First-principles data

- single-layer CuInP2S6 with the CuInP2S6 structure, at -1% biaxial strain, uniform polarization reversal at fixed lattice, starting with the dipole pointing up, s is the path length over all atoms: r2SCAN+rVV10 (remark: not checked against measurements) height of the mobile cation above the layer's middle at s = 0.27 Å 1.13 Å, height of the mobile cation above the layer's middle at s = 0.55 Å 0.87 Å, height of the mobile cation above the layer's middle at s = 0.85 Å 0.60 Å, height of the mobile cation above the layer's middle at s = 1.17 Å 0.33 Å, height of the mobile cation above the layer's middle at s = 1.42 Å 0.14 Å, height of the mobile cation above the layer's middle at s = 1.72 Å 0.00 Å